Hf$_{2}$ZrBa$_{3}$O$_{9}$ [P4/mmm]
functional: GGA-PBEsol
remark: doubtful
hole conductivity effective mass (directional harmonic mean): 1.151 m₀

cubic perovskite TiBaO$_{3}$, under uniaxial strain of +1% in the [110] direction
functional: GGA-PBEsol
remark: doubtful
hole conductivity effective mass (directional harmonic mean): 1.106 m₀

Al$_{3}$PAs$_{2}$ [P3m1]
functional: RPBE
hole conductivity effective mass (directional harmonic mean): 0.267 m₀
polycrystalline shear modulus in the Voigt-Reuss-Hill approximation: 41.68 GPa
Hill Young's modulus E$_{H}$: 103.9 GPa
stiffness matrix element C11: 131.1 GPa
stiffness matrix element C12: 40.90 GPa

AlGaCu$_{2}$O$_{4}$ [P2/m]
functional: GGA-PBEsol
remark: doubtful
hole conductivity effective mass (directional harmonic mean): 1.047 m₀

Zn$_{7}$CdTe$_{8}$ [R3m], biaxial ε$_{∥}$ = +1%, (0001) plane
functional: GGA-PBE
hole conductivity effective mass (directional harmonic mean): 0.264 m₀
E(ε) − E(0): 1.463 meV atom⁻¹
⟨σ$_{∥}$⟩ (tension positive): 0.837 GPa

ZnHgMgTe$_{3}$ [Imm2], under uniaxial strain of +2% in the [010] direction
functional: GGA-PBEsol
hole conductivity effective mass (directional harmonic mean): 0.165 m₀
E(ε) − E(0): 1.661 meV atom⁻¹
tension-positive uniaxial stress: 0.864 GPa

SnCSi$_{2}$O$_{8}$ [C2], biaxial ε$_{∥}$ = -0.75%, (001) plane
functional: GGA-PBE
remark: doubtful
hole conductivity effective mass (directional harmonic mean): 3.567 m₀

La$_{2}$O$_{2}$Se [P-3m1], uniaxial strain ∥ [0001]: +2%, transverse dimensions constant
functional: DFT-LDA
hole conductivity effective mass (directional harmonic mean): 0.919 m₀

ScLaSi$_{2}$O$_{7}$ [C2]
functional: PW91
remark: doubtful
hole conductivity effective mass (directional harmonic mean): 2.038 m₀

Cr$_{3}$WO$_{12}$ [Pm]
functional: rVV10
hole conductivity effective mass (directional harmonic mean): 2.309 m₀

Zr$_{2}$SrBaO$_{6}$ [P4/mmm], under uniaxial strain of +2.4% in the [001] direction
functional: r²SCAN
remark: doubtful
hole conductivity effective mass (directional harmonic mean): 1.323 m₀

AlB$_{2}$P$_{3}$ [P3m1], uniaxial strain ∥ [0001]: +1%, transverse dimensions constant
functional: GLLB-SC
hole conductivity effective mass (directional harmonic mean): 0.380 m₀

cubic AlLaO$_{3}$ [Pm-3m], shear strain of +1.12% between the [001] and [110] directions
functional: GGA-PBEsol
hole conductivity effective mass (directional harmonic mean): 0.883 m₀
E(ε) − E(0): 0.659 meV atom⁻¹
τ$_{shear}$: 1.791 GPa

WTiLi$_{2}$F$_{12}$ [R-3m], biaxial ε$_{∥}$ = -3%, (0001) plane
functional: PBE+D3(BJ)
remark: doubtful
hole conductivity effective mass (directional harmonic mean): 5.234 m₀

Sc2InGaO6 [P-3m1]
functional: PW91
hole conductivity effective mass (directional harmonic mean): 0.697 m₀

MoO$_{3}$ [Pna2$_{1}$], shear strain of +2.25% between the [001] and [010] directions
functional: r²SCAN
remark: doubtful
hole conductivity effective mass (directional harmonic mean): 3.334 m₀

In5AlP6 [P-4m2], at 3 GPa
functional: SCAN
hole conductivity effective mass (directional harmonic mean): 0.225 m₀

alpha-AlNaO$_{2}$ [R-3m], under uniaxial strain of +1% in the [1-100] direction
functional: PBE+D3
remark: doubtful
hole conductivity effective mass (directional harmonic mean): 1.069 m₀

HfLaNO$_{2}$ [I2$_{1}$2$_{1}$2$_{1}$]
functional: SCAN
hole conductivity effective mass (directional harmonic mean): 1.164 m₀

rhombohedral KO$_{3}$I
functional: GGA-PBEsol
hole conductivity effective mass (directional harmonic mean): 0.659 m₀

GaInS$_{2}$ [P-6m2]
functional: DFT-LDA
hole conductivity effective mass (directional harmonic mean): 0.276 m₀

SbTaO$_{4}$ [Cmmm]
functional: MS2
hole conductivity effective mass (directional harmonic mean): 1.175 m₀

Ruddlesden-Popper ZrSr$_{2}$O$_{4}$, under uniaxial strain of -2.4% in the [001] direction
functional: GLLB-SC
remark: doubtful
hole conductivity effective mass (directional harmonic mean): 1.812 m₀

SnTeO$_{4}$ [Cmmm]
functional: rSCAN
hole conductivity effective mass (directional harmonic mean): 0.627 m₀

Sc$_{3}$YIn$_{4}$N$_{8}$ [P3m1]
functional: GGA-PBEsol
remark: doubtful
hole conductivity effective mass (directional harmonic mean): 3.983 m₀

cinnabar (HgS), biaxial ε$_{∥}$ = -3%, (0001) plane
functional: r²SCAN
hole conductivity effective mass (directional harmonic mean): 1.398 m₀

InBe$_{2}$N$_{2}$Cl [P-6m2]
functional: GGA-PBEsol
remark: doubtful
hole conductivity effective mass (directional harmonic mean): 0.855 m₀

Au$_{6}$AgRbS$_{4}$ [Cm], uniaxial strain ∥ [010]: +2%, transverse dimensions constant
functional: GGA-PBE
hole conductivity effective mass (directional harmonic mean): 1.895 m₀
E(ε) − E(0): 4.806 meV atom⁻¹
tension-positive uniaxial stress: 2.787 GPa

MgSnO2 [Imma], -2.4% uniaxial strain along [010]
functional: LAK
remark: doubtful
hole conductivity effective mass (directional harmonic mean): 0.859 m₀

AlIn$_{3}$P$_{2}$As$_{2}$ [R3m], under uniaxial strain of -1.5% in the [1-100] direction
functional: GGA-PBE
remark: doubtful: the gap is so narrow that the bands may be inverted
hole conductivity effective mass (directional harmonic mean): 0.081 m₀

SnSi5C6 [C2], at 10 GPa
functional: DFT-LDA
hole conductivity effective mass (directional harmonic mean): 0.556 m₀

ZnCdSe$_{2}$ [P3m1]
functional: optB88-vdW
hole conductivity effective mass (directional harmonic mean): 0.198 m₀